Simulation summary

Formula, Space group, Theory, Remark, Formation energy per atom [eV atom⁻¹]
Hf2PtNiGe2, R3m, SCAN+rVV10, -, -1.06
NbMoPt6Zn4, "I4/mmm, No. 139", DFT-LDA, -, -0.56
CdPSeTe2, C2/m, r2SCAN+D3(BJ), -, -0.22
Ba2Zn2Sb2O, P63/mmc, AM05, -, -1.16
stannite Cu2ZnGeSe4, -, PET-OMAD-S (machine-learned potential), -, -0.34
Co2Al2GaSi, "Imma, No. 74", MACE-MPA-0 (machine-learned potential), -, -0.38
Au4ZnGe2, P4/mmm, GGA-PBEsol, -, 0.00
V2W3CN4, "P3m1, No. 156", AM05, doubtful: it includes the strain energy of another functional's geometry, -0.85
Zn3Ag3Al2, "P-62m, No. 189", LAK, doubtful: it includes the strain energy of another functional's geometry, 0.12
GaB3N3As, R3m, r2SCAN meta-GGA, -, -0.30
Sc2RuZn2, I4/mmm, GGA-PBEsol, -, -0.42
Mo4AlSnC2, "P-6m2, No. 187", r2SCAN meta-GGA, -, -0.07
Mo2SSeTe2, "R3m, No. 160", GGA-PBEsol, doubtful: it includes the strain energy of another functional's geometry, -0.47
YAu3P, I4mm, GGA-PBEsol, -, -0.54
BeZn3SSe3, "P3m1, No. 156", HSE06 hybrid DFT, doubtful: it includes the strain energy of another functional's geometry, -0.87
Zr2Pt3In2, "R-3m, No. 166", DFT-LDA, doubtful: it includes the strain energy of another functional's geometry, -0.74
BaCaAu2P2, P-3m1, DFT-LDA, doubtful: it includes the strain energy of another functional's geometry, -0.94
Tl2Ga2STe3, "P3m1, No. 156", rVV10, -, -0.20
Ti3HfC3N, Amm2, SevenNet-l3i5 (machine-learned potential), -, -1.13
RbNa2P, R-3m, r2SCAN meta-GGA, -, -0.38
NbSi5Mo2Ru4, I4/mmm, GGA-PBEsol, -, -0.48
Ta6PtAg, "Pm-3, No. 200", optB88-vdW, -, -0.08
In3Al3As2Sb4, P3m1, r2SCAN+SOC, -, -0.29
TiIrCu, "I4mm, No. 107", r2SCAN meta-GGA, -, -0.55
ScCuSi, "P-62m, No. 189", SevenNet-l3i5 (machine-learned potential), -, -0.68
Mg3Rh3In, "R-3m, No. 166", PET-OMat-S (machine-learned potential), -, -0.47
Rb2ZnSnTe4, "I-42m, No. 121", PET-OMAD-S (machine-learned potential), -, -0.61
Cs2TiI2Br4, I4/mmm, GGA-PBEsol, -, -1.58
In2Ga2N3Sb, Amm2, GGA-PBEsol, -, 0.13
Ti2NbSn, "Fm-3m, No. 225", r2SCAN meta-GGA, -, -0.30
SrGa2B2N, "I4/mmm, No. 139", GGA-PBEsol, -, -0.41
Zr4MoPd, "P4/mmm, No. 123", MACE-MPA-0 (machine-learned potential), -, -0.22